PdPt₃Hg₂Te₆ in P3̄m1
functional: PET-OMat-S (machine-learned potential)
Θ_D (elastic): 157.6 K

ordered PbSe₀.₅S₀.₅ in P4/mmm
functional: DFT (PBE)
Θ_D (elastic): 207.0 K

HfSiN₂O in Cm
functional: MACE-MPA-0 (machine-learned potential)
Θ_D (elastic): 432.4 K

ZnCdIn4O8 in F-43m
functional: MACE-MPA-0+D3(BJ) (machine-learned potential)
Θ_D (elastic): 377.9 K

lithium gallium sulfide in P3̄m1
functional: DFT (PBEsol)
Θ_D (elastic): 409.8 K

ordered CdSe₀.₇₅S₀.₂₅ in P4̄3m
functional: Stillinger-Weber (force field)
Θ_D (elastic): 271.1 K

HfZrGe₂O₈ in Pm
functional: MACE-MPA-0 (machine-learned potential)
Θ_D (elastic): 383.9 K

Cs₄Sn₃PbCl₁₂ in Im3̄m
functional: MACE-MPA-0 (machine-learned potential)
Θ_D (elastic): 177.7 K

Sn₃GeS₆Se₂ in C2/m
functional: DFT (LDA)
Θ_D (elastic): 284.4 K

In₂Ga₂PAs₃ in Pmm2
functional: DFT (PBEsol)
remark: doubtful: the smearing may have much effect on the result
Θ_D (elastic): 288.6 K

TiV2MoO8 in P-1
functional: CHGNet 0.3.0 (machine-learned potential)
Θ_D (elastic): 524.2 K

Au₂TlGa₃ in Fmm2
functional: PET-OMAD-S (machine-learned potential)
Θ_D (elastic): 146.6 K

Ru₃Ir in Pm3̄m
functional: PET-OMAD-S (machine-learned potential)
Θ_D (elastic): 542.5 K

L10 PdAu
functional: PET-MAD-S 1.6 (machine-learned potential)
Θ_D (elastic): 207.4 K

InGa₂AlAs₄ in Cm
functional: PET-OMAD-S (machine-learned potential)
Θ_D (elastic): 290.5 K

ZrW₃O₈ in P1
functional: SevenNet-0 (machine-learned potential)
remark: doubtful: it relaxed to a cell whose proportions differ from the given one's by over 8%
Θ_D (elastic): 330.6 K